Task: estimate the HSE06 result for the Sc_Hf–Cu_i pair in monoclinic HfO2 (P21/c) (global-minimum configuration found for each charge state) (remark: not checked against measurements).
Answer: relaxation volume at charge +1, Fermi level at the top of the valence band 5.5 Å^3 and ΔV_rel (q = +1, EF = EC) 5.5 Å^3

Q: What does r²SCAN give for Pt on Si's site in 3C-SiC (F-43m) (in its lowest form at each charge) (remark: the spin is unsure; not checked against measurements)?
A: The defect relaxation volume for q = 0 is 6.8 Å^3, the biaxial strain coefficient of the defect formation energy ((001) plane, tensile positive), lowest value over all orientations, charge state 0 is -200 meV/%, the largest (most positive or least negative) strain derivative of the formation energy among defect orientations, (001) biaxial tension, q = 0 is -94 meV/%, the rate of change of the formation energy with uniaxial-stress tensile strain along [110], q = 0, lowest value over orientations is -106 meV/% and the strain sensitivity of the defect formation energy under [110] uniaxial tensile stress, signed maximum over orientations (q = 0) is -50 meV/%.

Q: What does HSE06 give for the Cl_O–Zr_Al pair in sapphire (Al2O3) (global-minimum configuration found for each charge state) (remark: the pair may not be bound; not checked against measurements)?
A: The relaxation volume at charge +2, Fermi level at the top of the valence band is 21.2 Å^3, the ΔV_rel (q = +2, EF = EC) is 37.6 Å^3, the slope of defect formation energy vs. (001) biaxial tensile strain, charge state +2, Fermi level at VBM is -440 meV/%, the strain derivative of the defect formation energy for uniaxial stress along [100] (tensile strain positive), charge state +2, EF at the VBM, minimum over defect orientations is -192 meV/% and the upper limit over orientations of the formation energy vs. tensile strain slope, uniaxial stress along [100], charge +2, Fermi energy at the valence band edge is -131 meV/%.

Q: What does HSE06 give for the N_As–Si_Ga pair in zinc-blende GaAs (F-43m) (global-minimum configuration found for each charge state) (remark: the pair may not be bound)?
A: The relaxation volume at charge +1, Fermi level at the top of the valence band is -33.1 Å^3, the ΔV_rel (q = +1, EF = EC) is -14.2 Å^3, the slope of defect formation energy vs. (001) biaxial tensile strain, charge state +1, Fermi level at VBM is 171 meV/%, the strain derivative of the defect formation energy for uniaxial stress along [110] (tensile strain positive), charge state +1, EF at the VBM, minimum over defect orientations is 77 meV/% and the upper limit over orientations of the formation energy vs. tensile strain slope, uniaxial stress along [110], charge +1, Fermi energy at the valence band edge is 90 meV/%.